We ran r2SCAN+rVV10 on the etch step (*Si)SiCl3 + HF(g) → *SiH + SiCl3F(g) (HF breaking the last Si-Si back bond) on Si(111) with every top Si atom bearing a single H (in-plane supercell area: 1.15 nm2) (remark: not checked against measurements) and found that its reactant adsorption energy before reaction (negative means binding) is -0.22 eV, its net reaction energy including product desorption, relative to the separated reactants is -1.06 eV, its ΔE from separated reactants to adsorbed products, prior to desorption is -1.21 eV and its ΔE_des of the gaseous product is 0.15 eV.
When the etch step (*O)SiF3 + PF5(g) → *OPF4 + SiF4(g) (PF5 breaking the last Si-O back bond; once the site has reacted with 1 HF) on (0001)-oriented α-quartz (SiO2) with 9.7 × 10¹⁴ geminal surface hydroxyls per cm² (lateral cell size: 1.44 nm²) is calculated with HSE06-D3(BJ)//r2SCAN+rVV10 with a ωB97M-V cluster correction (remark: not checked against measurements), the E_ads of the reactant (negative if bound) is -0.26 eV.